According to r²SCAN+rVV10//rev-vdW-DF2, Si-terminated HfSi(210) (lattice constants b < c < a) with adsorbed SiBrCl₂ (remark: the same calculation in rev-vdW-DF2 missed its lab check; some starts fell apart, so it may be short-lived) has a formation energy (against HCl(g), SiH4(g), HBr(g) and H2(g)) of -4.41 eV. According to LAK on r²SCAN geometries, a Ga atom (bonded to 4 O; to 5 O without the defect; 3.70 Å from the defect) at interstitial H (charge -1; as a hydroxyl; nearest metals Ga at 2.3 Å, Zn at 2.5 Å, Zn at 2.8 Å, Ga at 2.9 Å and In at 2.9 Å) in amorphous phase of In-Ga-Zn-O with 2:3:1 cation stoichiometry (remark: such values missed their lab check; a learned potential made the glass; it may ionize in a larger cell; metals trap two of the electrons, and in HSE06 such forms are almost never as stable as charge +1) has a quadrupole coupling C_Q of ⁷¹Ga of -24.7 MHz. At the LAK on r²SCAN geometries level, an In atom (bonded to 5 O; 3.15 Å from the defect) at interstitial H (charge -1; as H on metal; nearest metals Zn at 1.6 Å, In at 1.9 Å, Zn at 2.2 Å, Zn at 3.1 Å and In at 3.2 Å) in amorphous indium zinc oxide with an atomic In:Zn ratio of 1:5 (remark: such values missed their lab check, which had only other elements; a learned potential made the glass; usually not the lowest form at this charge; includes a lasting rearrangement of the glass) shows a quadrupole coupling C_Q of ¹¹⁵In of -168 MHz. At the LDA on r²SCAN+rVV10 geometries level, FE Hf₀.₅Zr₀.₅O₂(111) (Pca2_1) between (111)-oriented rhodium plates with no voltage across them (6 cation planes thick, ordered alloy, fcc Rh strained to fit the film, abrupt single-domain model, polarization counted from cubic fluorite, with 1 O added for each outermost cation at its top interface, at the top electrode) (remark: the same calculation in r2SCAN+rVV10 missed its lab check; includes any change in the interface's bonding) shows a change in the electron barrier on polarization switching (pointing away from the electrode minus toward it) of -0.15 eV. According to r²SCAN+rVV10, an interstitial Pd atom in Te-I has a distance from the Pd atom to its nearest neighbour, Te (charge +2) of 2.55 Å. At the r²SCAN molecular dynamics level, one impact of a neutral 50 eV Ar atom on hydroxylated monoclinic HfO2(001), with 7.6 bridging OH per nm², after adding 7.6 HF per nm² (incident along the normal, aimed at a point 0.1 Å from the highest Hf atom, on a line that passes 0.70 Å from F at the top and 1.99 Å from H at the top, slab at 0 K, depths below the host's highest atom, negative above it) (remark: the total energy wasn't well conserved; one trajectory, not a mean) shows a gain in potential energy (at 26.4 fs) of 18.36 eV, a gain in potential energy (at 41.7 fs) of 20.39 eV, a gain in potential energy (at 66.4 fs) of 23.11 eV, a gain in potential energy (at 91 fs) of 22.54 eV, a gain in potential energy (at 112.7 fs) of 21.66 eV and a gain in potential energy (at 134.3 fs) of 22.16 eV. According to rev-vdW-DF2, the surface reaction CH₂CH* → CH₂* + CH* on tetragonal MoSi₂(110) (Mo/Si termination) (remark: not checked against measurements) has a reaction energy (each species adsorbed separately) of -0.68 eV. According to hybrid DFT (HSE06), an As vacancy in the interfacial region of pseudomorphic In₀.₅Al₀.₅As on In₀.₅Ga₀.₅As(001) (5.1 Å into the In0.5Al0.5As from interface 1, at a site bonded to 2 Al + 2 In) (remark: one site in one model) has a net spin moment (charge state -2) of 1 μB, a shortest distance across the vacancy, Al-In (charge state -2) of 2.73 Å and a largest Hirshfeld spin of one atom, on Al (charge state -2) of 0.19 μB. At the rev-vdW-DF2 level, the reaction Rh(CH2CHCHCH2)(Cp)* → Rh(CH2CHCCH2)(Cp)* + H* on Rh(111) precovered with 5.7 NH per nm² (1.57 nm² cell) shows a C-H distance in the transition state (breaking bond) of 1.85 Å, a magnitude of the transition state's imaginary frequency (rigid slab) of 322 cm-1, a net Bader charge on the adsorbate in the transition state of -0.31 e and a zero-point correction to the forward barrier of -0.17 eV. According to r²SCAN on r²SCAN+rVV10 geometries, an F atom (bonded to C of the surface) of reacted ClF3 (split into ClF (with no bond to the surface), CH3F (with CH3 from the slab, with no bond to the surface) and F (on Si)) on fully CH₃-functionalized Si(111), one CH₃ per top-layer atom (coverage 0.87 per nm²) (remark: other products may be lower; less sure, as electrons probably drifted into a level that the hole pulls down) has a Bader charge of F (with the core hole, counting its charge) of 0.07 e and an adsorbate's gain of Bader electrons with the core hole (which overstates the charge transfer) of 0.27. At the LC-ωPBE-D3(BJ)/SMD//B3LYP-D4 level, aqueous Al-O scission with NH₃ as the etching species (Al(OH)₂(H₂O)-OAl(OH)₂(H₂O) cluster for Al₂O₃) (3 further explicit waters, etchant at 1 mol/L, a path on which the metal first binds the new group) (remark: this method missed its lab check; includes the metal's uptake of water; the metal may hold too few waters; forms with a further bridge, which can be much lower, were left out) shows a Gibbs energy of the product complex relative to the separated reactants (25 °C) of -1.1 kJ/mol. According to G0W0@ωB97X-D3(BJ)//ωB97X-D3(BJ), gaseous FeF(CO)4 (name: tetracarbonylfluoroiron) (remark: not checked against measurements) has a binding energy of occupied level 19 (counted from the highest, with levels of like energy grouped) of 32.9 eV and a binding energy of occupied level 20 (counted from the highest, with levels of like energy grouped) of 35.8 eV.